With DFT (r2SCAN), we obtain for an In atom (bonded to 5 O at 2.09 to 2.32 Å) in amorphous 4:1:1 indium-gallium-zinc oxide (defect-free, quenched sample 5) (remark: such values missed their lab check, which had only other elements; a learned potential made the glass) a quadrupole coupling C_Q of ¹¹⁵In of -216 MHz and a field-gradient asymmetry η of 0.73.
Calculations on a free-standing ZrO₂ slab (parent phase: tetragonal P42/nmc, orientation: (101), cation layers: 6) (indexed on a 3.6 × 3.6 × 5.2 Å cell, bare, doped with 1 Y for Zr and 1 interstitial H per 45 Å² cell, dopants in the second cation layer) with one-shot HSE06 on r2SCAN+rVV10 orbitals and geometries (remark: not checked against measurements; the k-mesh can miss a band edge) yield an ionisation energy (face near the dopants) of 7.77 eV, an ionisation energy (far face) of 7.46 eV, an electron affinity (face near the dopants) of 2.71 eV, an electron affinity (far face) of 2.40 eV and a computed band gap (counting any surface states) of 5.06 eV.
With RPBE on r2SCAN geometries, we obtain for indium diffusing by the vacancy mechanism in W₂C (space group P3̄1m) (on W's site, paired with a vacancy of W) (remark: the same calculation in r2SCAN missed its lab check) an activation energy of diffusion at a fixed vacancy concentration of 2.71 eV.
With DFT (PBEsol), we obtain for polar orthorhombic HfO₂ (space group Pca2_1) with 6.25% of the cations replaced by Sc and 3.12% by W (stress-free, one quasi-random Hf29Sc2WO64 cell, uniform polarization reversal with the polar and spacer layers swapping roles) (remark: not checked against measurements; another path to the same state is lower) a switching barrier of 79.3 meV per formula unit.
With HSE06 on r2SCAN geometries, we obtain for a Ga atom (neighbours O at 1.87, 1.87 and 1.88 Å; H at 1.58 Å; nearest metal Ga at 3.04 Å; 1.58 Å from the defect) at an O vacancy holding one H (charge +1; as H on metal; the missing O was bonded to 2 Ga and 1 Zn; nearest metals Ga at 1.7 Å, Zn at 2.2 Å, Ga at 2.2 Å, Zn at 2.8 Å and Ga at 3.2 Å) in amorphous 2:3:1 indium-gallium-zinc oxide (remark: such values missed their lab check; a learned potential made the glass; includes a lasting rearrangement of the glass) a quadrupole coupling C_Q of ⁷¹Ga of 18.9 MHz and a field-gradient asymmetry η of 0.78.
With rev-vdW-DF2, we obtain for the reaction Cu(CF2C(O)CHC(CF3)O)(hfac)* → Cu(hfac)* + CF2C(O)CHC(CF3)O* on Al/Cu-terminated η2-CuAl(001) (axes b < c < a) (hfac: hexafluoroacetylacetonate) (remark: this method missed its lab check; the barrier may be too low, as DFT didn't follow the whole path) an activation barrier from the adsorbed reactant of 0.16 eV.
Calculations on the reaction N(g) → N(surface) on clean Ru(101̄0) surface after uptake of 1.1 N atoms/nm² (0.92 nm² cell) with RPBE//r2SCAN+rVV10 (remark: r2SCAN+rVV10 missed its lab check; r2SCAN+rVV10's magnetism here may be an artefact) yield a mean reaction energy (from zero up to this coverage) of -5.35 eV.
Calculations on zirconium-site niobium next to fluorine in an interstitial position in monoclinic ZrO₂ (space group P2₁/c) (charge 0, atom: Nb with 7 O at 1.92 to 2.30 Å, part of the defect) with DFT (r2SCAN) yield a Bader charge of Nb (ground state) of 2.82 e.